{"formula": "CoNiGe2", "sg": "Pmc21", "case": "(010) surface, 17.6 Å slab", "xc": "DFT (LDA)", "remark": "doubtful: it includes the strain energy of another functional's geometry", "surface energy σ [J/m²]": 2.2}
{"formula": "CsPbBrCl2 perovskite", "sg": "P4/mmm", "xc": "r2SCAN+D3(BJ)", "remark": "doubtful: it includes the strain energy of another functional's geometry", "enthalpy of formation [eV per atom]": -1.7}
{"formula": "C40 WSi2", "case": "(0001) surface, 4.4 Å slab", "xc": "rVV10", "WF [eV]": 4.5, "observed": "WSi2 (I4/mmm): work function = 4.7 eV (approximate mid-value of reported values)"}
{"formula": "CuCrS2", "sg": "R3m", "case": "substitutional Co on the Cr site, doped with 14.3% cobalt and biaxially strained by +3% in the (0001) plane", "xc": "DFT-PBEsol", "a-axis lattice constant [Å]": 3.565, "c-axis length [Å]": 17.63, "mean distance between the dopant and its 7 nearest neighbours [Å]": 2.371, "lattice volume change on a per-atom basis [%]": -0.769}